Calculated properties

ωB97X-D3(BJ) gives gaseous GeF2(NH2)2⁺ (doublet, cation of: diaminodifluorogermane) a Hirshfeld charge on Ge of 0.77 e, a Hirshfeld partial charge on each fluorine atom of -0.17 e, a lowest Hirshfeld charge on a single amido ligand of 0.08 e, a maximum Hirshfeld group charge q(NH2) of an individual amido ligand of 0.48 e, a spin population (Hirshfeld) of the germanium atom of 0.03 and a Hirshfeld spin density on each fluorine atom of 0.00.
ωB97X-D3(BJ) gives gaseous GeMe(NH2)2⁻ (singlet, anion of: diamido(methyl)germanium) a Hirshfeld charge on Ge of -0.07 e, a sum of Hirshfeld atomic charges over the CH3 ligand of -0.28 e and a charge on each amido ligand (Hirshfeld) of -0.32 e.
ωB97X-D3(BJ) gives gaseous GeOBr2 (name: dibromooxogermanium) a Hirshfeld charge on Ge of 0.50 e, a Hirshfeld charge on O of -0.42 e and a Hirshfeld partial charge on each bromine atom of -0.04 e.
ωB97X-D3(BJ) predicts that gaseous GeH2Cl⁺ (singlet, cation of: chlorogermyl radical) has a Hirshfeld charge on Ge of 0.79 e, a Hirshfeld partial charge on each hydrogen atom of 0.06 e and a Hirshfeld charge on Cl of 0.09 e.
ωB97X-D3(BJ) predicts that gaseous GeF2Br2⁻ (doublet, anion of: dibromodifluorogermane) has a Hirshfeld charge on Ge of 0.29 e, a Hirshfeld partial charge on each fluorine atom of -0.29 e, a Hirshfeld partial charge on each bromine atom of -0.35 e, a spin population (Hirshfeld) of the germanium atom of 0.40, a Hirshfeld spin density on each fluorine atom of 0.03 and a Hirshfeld spin density on each bromine atom of 0.27.
ωB97X-D3(BJ) gives gaseous GeMe3(SiCl3)⁻ (doublet, anion of: trimethyl(trichlorosilyl)germane) a Hirshfeld charge on Ge of 0.24 e, a Hirshfeld partial charge on each Me ligand of -0.15 e, a Hirshfeld charge on the trichlorosilyl ligand of -0.80 e, a spin population (Hirshfeld) of the germanium atom of 0.04, a Hirshfeld ρs per Me ligand of 0.01 and a Hirshfeld spin population on the trichlorosilyl ligand of 0.93.
ωB97X-D3(BJ) predicts that gaseous GeCl3(OtBu) (name: (tert-butoxy)trichlorogermane) has a Hirshfeld charge on Ge of 0.48 e, a Hirshfeld partial charge on each chlorine atom of -0.12 e and a Hirshfeld charge of the tert-butoxy group of -0.11 e.
ωB97X-D3(BJ) predicts that gaseous Ge(CF3)⁻ (triplet, anion of: (trifluoromethyl)germanium) has a Hirshfeld charge on Ge of -0.54 e, a CF3 Hirshfeld charge of -0.46 e, a spin population (Hirshfeld) of the germanium atom of 1.80 and a Hirshfeld spin density on the CF3 group of 0.20.
ωB97X-D3(BJ) gives gaseous GeF4(NH3) (name: amminetetrafluorogermanium) a Hirshfeld charge on Ge of 0.64 e, a Hirshfeld partial charge on each fluorine atom of -0.25 e and a Hirshfeld charge on the NH3 ligand of 0.34 e.
ωB97X-D3(BJ) gives gaseous Ge(CH2Ph)Cl3 (name: (benzyl)trichlorogermane) a Hirshfeld charge on Ge of 0.42 e, a Hirshfeld charge on the benzyl ligand of 0.00 e and a Hirshfeld partial charge on each chlorine atom of -0.15 e.
ωB97X-D3(BJ) predicts that gaseous GeF(OH)3 (name: fluorotrihydroxygermane) has a Hirshfeld charge on Ge of 0.67 e, a Hirshfeld charge on F of -0.25 e and a net charge of each hydroxo group from Hirshfeld population analysis of -0.14 e.
ωB97X-D3(BJ) gives gaseous GeF4(PH3)⁺ (doublet, in loosely held pieces, cation of: tetrafluoro(phosphine)germanium) a Hirshfeld charge on Ge of 0.81 e, a Hirshfeld q_min(F) of -0.18 e, a maximum Hirshfeld partial charge among the F atoms of -0.17 e, a spin population (Hirshfeld) of the germanium atom of 0.01, a lowest Hirshfeld spin population among the fluorine atoms of 0.00 and a most positive spin population of an individual fluorine atom from Hirshfeld analysis of 0.04.
ωB97X-D3(BJ) gives gaseous Ge(O)H2⁻ (doublet, anion of: dihydridooxogermanium) a Hirshfeld charge on Ge of -0.09 e, a Hirshfeld charge on O of -0.61 e, a Hirshfeld partial charge on each hydrogen atom of -0.15 e, a spin population (Hirshfeld) of the germanium atom of 0.59, a spin population (Hirshfeld) of the oxygen atom of 0.27 and a Hirshfeld spin density on each hydrogen atom of 0.07.
ωB97X-D3(BJ) gives gaseous GeCl(OH)⁺ (doublet, cation of: chloro(hydroxo)germanium) a Hirshfeld charge on Ge of 0.83 e, a Hirshfeld charge on Cl of 0.12 e, a net Hirshfeld charge of the hydroxide ligand of 0.05 e, a spin population (Hirshfeld) of the germanium atom of 0.57, a spin population (Hirshfeld) of the chlorine atom of 0.22 and a spin population (Hirshfeld) of the hydroxido ligand of 0.21.
ωB97X-D3(BJ) gives gaseous GeMe3Br⁺ (doublet, cation of: bromotrimethylgermane) a Hirshfeld charge on Ge of 0.50 e, a lowest Hirshfeld charge on a single methyl ligand of 0.08 e, a most positive methyl ligand charge (Hirshfeld) of 0.30 e, a Hirshfeld charge on Br of 0.04 e, a spin population (Hirshfeld) of the germanium atom of 0.14 and a lowest spin population on any one methyl ligand from Hirshfeld analysis of 0.04.
ωB97X-D3(BJ) predicts that gaseous GeF2Br⁻ (singlet, anion of: bromodifluorogermyl radical) has a Hirshfeld charge on Ge of 0.10 e, a Hirshfeld partial charge on each fluorine atom of -0.34 e and a Hirshfeld charge on Br of -0.42 e.
ωB97X-D3(BJ) gives gaseous GeCl2(NEtMe)⁺ (singlet, cation of: dichloro(ethylmethylamido)germanium) (remark: the ion is at best metastable) a Hirshfeld charge on Ge of 0.65 e, a Hirshfeld partial charge on each chlorine atom of 0.05 e and a net charge on the NEtMe moiety from Hirshfeld population analysis of 0.25 e.
ωB97X-D3(BJ) gives gaseous GeH2Br⁺ (singlet, cation of: bromogermyl radical) a Hirshfeld charge on Ge of 0.73 e, a Hirshfeld partial charge on each hydrogen atom of 0.05 e and a Hirshfeld charge on Br of 0.17 e.
ωB97X-D3(BJ) predicts that gaseous Ge(OH)(acac)⁻ (doublet, anion of: (acetylacetonato)(hydroxo)germanium) has a Hirshfeld charge on Ge of 0.16 e, a net Hirshfeld charge of the hydroxide ligand of -0.30 e, a net Hirshfeld charge on the acetylacetonato ligand of -0.86 e, a spin population (Hirshfeld) of the germanium atom of 0.03, a spin population (Hirshfeld) of the hydroxido ligand of 0.01 and a Hirshfeld spin population on the acetylacetonato ligand of 0.96.
ωB97X-D3(BJ) gives gaseous GeCl(OMe)⁺ (doublet, cation of: chloro(methoxo)germanium) a Hirshfeld charge on Ge of 0.79 e, a Hirshfeld charge on Cl of 0.09 e, a methoxo ligand charge (Hirshfeld) of 0.12 e, a spin population (Hirshfeld) of the germanium atom of 0.52, a spin population (Hirshfeld) of the chlorine atom of 0.20 and an OCH3 group spin population (Hirshfeld) of 0.28.
ωB97X-D3(BJ) gives gaseous GeH2I (name: iodogermyl radical) a Hirshfeld charge on Ge of 0.20 e, a Hirshfeld partial charge on each hydrogen atom of -0.04 e, a Hirshfeld charge on I of -0.10 e, a spin population (Hirshfeld) of the germanium atom of 0.72, a Hirshfeld spin density on each hydrogen atom of 0.06 and a spin population (Hirshfeld) of the iodine atom of 0.15.
ωB97X-D3(BJ) gives gaseous Ge(OMe)⁻ (triplet, anion of: methoxogermanium) a Hirshfeld charge on Ge of -0.56 e, a methoxo ligand charge (Hirshfeld) of -0.44 e, a spin population (Hirshfeld) of the germanium atom of 1.81 and an OCH3 group spin population (Hirshfeld) of 0.19.
ωB97X-D3(BJ) gives gaseous Ge(OH)3⁺ (singlet, cation of: trihydroxogermanium) a Hirshfeld charge on Ge of 0.95 e and a net charge of each hydroxo group from Hirshfeld population analysis of 0.02 e.
ωB97X-D3(BJ) gives gaseous Ge(CH2SiMe3)Cl3⁻ (doublet, anion of: trichloro(trimethylsilylmethyl)germane) a Hirshfeld charge on Ge of 0.24 e, a Hirshfeld charge on the trimethylsilylmethyl ligand of -0.27 e, a Hirshfeld q_min(Cl) of -0.35 e, a maximum Hirshfeld partial charge among the Cl atoms of -0.28 e, a spin population (Hirshfeld) of the germanium atom of 0.47 and a Hirshfeld spin population on the trimethylsilylmethyl ligand of 0.07.